Simulation summary

Compound  Space group  Functional  Result
MgSn(SO4)2  C2/m  DFT-r2SCAN  electron occupation of the 2p subshell per oxygen atom 4.9; oxygen 2p band centre (filled states only, valence band top at zero) -3.49 eV
KSm(SO₄)₂·H₂O  P2₁/c  DFT-r2SCAN  electron occupation of the 3p subshell per sulfur atom 1.2; sulfur 3p band centre (filled states only, valence band top at zero) -5.94 eV; electron occupation of the 2p subshell per oxygen atom 4.9; oxygen 2p band centre (filled states only, valence band top at zero) -2.76 eV
KCe2Se3  P63/mmc  r²SCAN+rVV10  electron occupation of the 3p subshell per potassium atom 6.0; occupied K 3p band center relative to the Fermi level -15.06 eV; electron occupation of the 5d subshell per cerium atom 1.9; electron occupation of the 4f subshell per cerium atom 1.2; occupied Ce 4f band center relative to the Fermi level -0.69 eV; electron occupation of the 4p subshell per selenium atom 4.7
Hf₄C₂Bi  R3̄m  DFT-r2SCAN  electron occupation of the 5d subshell per hafnium atom 2.9; occupied Hf 5d band center relative to the Fermi level -2.91 eV; electron occupation of the 2p subshell per carbon atom 3.3; occupied C 2p band center relative to the Fermi level -3.88 eV; electron occupation of the 6s subshell per bismuth atom 1.7; occupied Bi 6s band center relative to the Fermi level -11.95 eV
C17H12FNO3  P21  r²SCAN+rVV10  electron occupation of the 2p subshell per nitrogen atom 3.6; nitrogen 2p band centre (filled states only, valence band top at zero) -3.29 eV; electron occupation of the 2p subshell per fluorine atom 5.3; fluorine 2p band centre (filled states only, valence band top at zero) -6.14 eV
Tl₄PaU₃S₁₂  Im3̄m  r²SCAN+rVV10  electron occupation of the 6s subshell per thallium atom 2.0; thallium 6s band centre (filled states only, valence band top at zero) -4.15 eV; electron occupation of the 6p subshell per thallium atom 0.6; electron occupation of the 6d subshell per protactinium atom 2.8; electron occupation of the 5f subshell per protactinium atom 1.7; protactinium 5f band centre (filled states only, valence band top at zero) -1.65 eV
Rb₂UBr₅F  Cm  r²SCAN+U  electron occupation of the 4p subshell per bromine atom 5.4; bromine 4p band centre (filled states only, valence band top at zero) -2.01 eV; electron occupation of the 2p subshell per fluorine atom 5.4; fluorine 2p band centre (filled states only, valence band top at zero) -5.07 eV
ZrVFe  Imma  DFT-r2SCAN  electron occupation of the 4d subshell per zirconium atom 3.2; occupied Zr 4d band center relative to the Fermi level -1.83 eV; electron occupation of the 3d subshell per vanadium atom 3.9; occupied V 3d band center relative to the Fermi level -1.74 eV; electron occupation of the 3d subshell per iron atom 6.7; occupied Fe 3d band center relative to the Fermi level -2.58 eV
C₂₆H₃₆Br₂N₄O₆  P1̄  r²SCAN+rVV10  electron occupation of the 2p subshell per carbon atom 2.8; carbon 2p band centre (filled states only, valence band top at zero) -4.76 eV; electron occupation of the 1s subshell per hydrogen atom 0.7; hydrogen 1s band centre (filled states only, valence band top at zero) -5.11 eV; electron occupation of the 2p subshell per oxygen atom 4.7; oxygen 2p band centre (filled states only, valence band top at zero) -3.64 eV
AuIn₅  C2/m  DFT-r2SCAN  electron occupation of the 5d subshell per gold atom 9.6; occupied Au 5d band center relative to the Fermi level -5.06 eV; electron occupation of the 5s subshell per indium atom 1.2; occupied In 5s band center relative to the Fermi level -5.02 eV; electron occupation of the 5p subshell per indium atom 1.8; occupied In 5p band center relative to the Fermi level -3.46 eV
K4Pa3Si4O17  C2/m  DFT-r2SCAN  electron occupation of the 3p subshell per potassium atom 6.0; potassium 3p band centre (filled states only, valence band top at zero) -15.71 eV; electron occupation of the 6d subshell per protactinium atom 1.5; protactinium 6d band centre (filled states only, valence band top at zero) -6.54 eV; electron occupation of the 5f subshell per protactinium atom 1.6; protactinium 5f band centre (filled states only, valence band top at zero) -4.35 eV
Sc₂TaIr₉  P4/mmm  DFT-r2SCAN  electron occupation of the 3d subshell per scandium atom 2.0; occupied Sc 3d band center relative to the Fermi level -2.69 eV; electron occupation of the 5d subshell per tantalum atom 3.9; occupied Ta 5d band center relative to the Fermi level -3.66 eV; electron occupation of the 5d subshell per iridium atom 7.9; occupied Ir 5d band center relative to the Fermi level -3.07 eV
Sc₃PtAl₃Ge₂  P6̄2m  DFT-r2SCAN  electron occupation of the 3d subshell per scandium atom 1.9; occupied Sc 3d band center relative to the Fermi level -2.47 eV; electron occupation of the 5d subshell per platinum atom 9.0; occupied Pt 5d band center relative to the Fermi level -4.89 eV; electron occupation of the 3p subshell per aluminum atom 2.3; occupied Al 3p band center relative to the Fermi level -4.34 eV
Mn₅SnCl₁₂  C2/m  r²SCAN+U+rVV10  electron occupation of the 3d subshell per manganese atom 5.2; manganese 3d band centre (filled states only, valence band top at zero) -3.38 eV; electron occupation of the 5s subshell per tin atom 2.0; tin 5s band centre (filled states only, valence band top at zero) -4.49 eV; electron occupation of the 5p subshell per tin atom 1.4; electron occupation of the 3p subshell per chlorine atom 5.6
CrMn₂Si₆  C222  DFT-r2SCAN  electron occupation of the 3d subshell per chromium atom 5.6; chromium 3d band centre (filled states only, valence band top at zero) -2.59 eV; electron occupation of the 3d subshell per manganese atom 6.1; manganese 3d band centre (filled states only, valence band top at zero) -2.66 eV; electron occupation of the 3p subshell per silicon atom 2.8; silicon 3p band centre (filled states only, valence band top at zero) -5.91 eV
Sc₄MgIr₂Ga  R3̄m  DFT-r2SCAN  electron occupation of the 3d subshell per scandium atom 1.9; occupied Sc 3d band center relative to the Fermi level -2.21 eV; electron occupation of the 5d subshell per iridium atom 8.1; occupied Ir 5d band center relative to the Fermi level -2.86 eV; electron occupation of the 4s subshell per gallium atom 1.3; occupied Ga 4s band center relative to the Fermi level -6.74 eV
Ni₂MnO₂(BO₃)  Pbam  r²SCAN+U  electron occupation of the 2p subshell per oxygen atom 5.1; oxygen 2p band centre (filled states only, valence band top at zero) -4.20 eV
Mg3Pd4Ga4  Immm  DFT-r2SCAN  electron occupation of the 4d subshell per palladium atom 9.4; occupied Pd 4d band center relative to the Fermi level -3.56 eV; electron occupation of the 4s subshell per gallium atom 1.3; occupied Ga 4s band center relative to the Fermi level -6.23 eV; electron occupation of the 4p subshell per gallium atom 2.3; occupied Ga 4p band center relative to the Fermi level -3.38 eV
Sc₂Pt₂Al  C2/c  DFT-r2SCAN  electron occupation of the 3d subshell per scandium atom 1.7; occupied Sc 3d band center relative to the Fermi level -2.41 eV; electron occupation of the 5d subshell per platinum atom 9.0; occupied Pt 5d band center relative to the Fermi level -4.12 eV; electron occupation of the 3p subshell per aluminum atom 2.6; occupied Al 3p band center relative to the Fermi level -3.19 eV
ScRu₂Ga  Fm3̄m  DFT-r2SCAN  electron occupation of the 3d subshell per scandium atom 1.8; occupied Sc 3d band center relative to the Fermi level -2.10 eV; electron occupation of the 4d subshell per ruthenium atom 7.5; occupied Ru 4d band center relative to the Fermi level -1.77 eV; electron occupation of the 4s subshell per gallium atom 1.1; occupied Ga 4s band center relative to the Fermi level -7.08 eV
NiAsF  P2₁  DFT-r2SCAN  electron occupation of the 2p subshell per fluorine atom 5.7; fluorine 2p band centre (filled states only, valence band top at zero) -5.55 eV
ZrTiCuZn  Pma2  DFT-r2SCAN  electron occupation of the 4d subshell per zirconium atom 3.4; occupied Zr 4d band center relative to the Fermi level -1.78 eV; electron occupation of the 3d subshell per titanium atom 3.1; occupied Ti 3d band center relative to the Fermi level -1.66 eV; electron occupation of the 3d subshell per copper atom 9.6; occupied Cu 3d band center relative to the Fermi level -3.52 eV
ZnNi₂TeO₆  Pnnm  r²SCAN+U  electron occupation of the 3d subshell per zinc atom 9.9; zinc 3d band centre (filled states only, valence band top at zero) -5.48 eV; electron occupation of the 3d subshell per nickel atom 8.2; nickel 3d band centre (filled states only, valence band top at zero) -2.51 eV; electron occupation of the 5s subshell per tellurium atom 0.7; tellurium 5s band centre (filled states only, valence band top at zero) -10.02 eV
LiRh(SO₄)₂  C2/m  DFT-r2SCAN  electron occupation of the 4d subshell per rhodium atom 7.3; rhodium 4d band centre (filled states only, valence band top at zero) -2.06 eV; electron occupation of the 3p subshell per sulfur atom 1.2; sulfur 3p band centre (filled states only, valence band top at zero) -7.36 eV; electron occupation of the 2p subshell per oxygen atom 4.9; oxygen 2p band centre (filled states only, valence band top at zero) -4.21 eV
InSbS₄  Imma  DFT-r2SCAN  electron occupation of the 5s subshell per indium atom 0.9; indium 5s band centre (filled states only, valence band top at zero) -5.88 eV; electron occupation of the 5p subshell per indium atom 1.6; electron occupation of the 5s subshell per antimony atom 1.4; antimony 5s band centre (filled states only, valence band top at zero) -10.18 eV; electron occupation of the 5p subshell per antimony atom 2.5
Rb₂Y₂SeS₃  P3m1  r²SCAN+rVV10  electron occupation of the 4p subshell per rubidium atom 6.0; rubidium 4p band centre (filled states only, valence band top at zero) -10.46 eV; electron occupation of the 4d subshell per yttrium atom 1.7; electron occupation of the 4p subshell per selenium atom 4.9; selenium 4p band centre (filled states only, valence band top at zero) -1.33 eV; electron occupation of the 3p subshell per sulfur atom 5.0
Tl2HgPaBr6  P1  r²SCAN+rVV10  electron occupation of the 6s subshell per thallium atom 1.9; thallium 6s band centre (filled states only, valence band top at zero) -5.29 eV; electron occupation of the 6p subshell per thallium atom 0.9; electron occupation of the 5d subshell per mercury atom 10; mercury 5d band centre (filled states only, valence band top at zero) -5.94 eV; electron occupation of the 6d subshell per protactinium atom 2.2
SrFePdAl₅  Imm2  DFT-r2SCAN  electron occupation of the 3d subshell per iron atom 6.9; occupied Fe 3d band center relative to the Fermi level -2.40 eV; electron occupation of the 4d subshell per palladium atom 9.4; occupied Pd 4d band center relative to the Fermi level -4.30 eV; electron occupation of the 3p subshell per aluminum atom 2.3; occupied Al 3p band center relative to the Fermi level -3.19 eV
CsBaPaS₄  I4mm  r²SCAN+rVV10  electron occupation of the 5p subshell per cesium atom 6.0; cesium 5p band centre (filled states only, valence band top at zero) -7.22 eV; electron occupation of the 5p subshell per barium atom 6.0; barium 5p band centre (filled states only, valence band top at zero) -12.73 eV; electron occupation of the 6d subshell per protactinium atom 2.9; electron occupation of the 5f subshell per protactinium atom 1.7
TaFe₂Ni₉  P4/mmm  DFT-r2SCAN  electron occupation of the 5d subshell per tantalum atom 4.2; occupied Ta 5d band center relative to the Fermi level -3.79 eV; electron occupation of the 3d subshell per iron atom 6.5; occupied Fe 3d band center relative to the Fermi level -3.92 eV; electron occupation of the 3d subshell per nickel atom 8.8; occupied Ni 3d band center relative to the Fermi level -2.42 eV
LuMn₂Ge₂  I4/mmm  DFT-r2SCAN  electron occupation of the 4s subshell per germanium atom 1.4; occupied Ge 4s band center relative to the Fermi level -9.48 eV; electron occupation of the 4p subshell per germanium atom 3.3; occupied Ge 4p band center relative to the Fermi level -3.51 eV
SrAg₂Ga₂  P4/nmm  DFT-r2SCAN  electron occupation of the 4d subshell per silver atom 9.7; occupied Ag 4d band center relative to the Fermi level -5.25 eV; electron occupation of the 4s subshell per gallium atom 1.5; occupied Ga 4s band center relative to the Fermi level -6.16 eV; electron occupation of the 4p subshell per gallium atom 2.6; occupied Ga 4p band center relative to the Fermi level -2.34 eV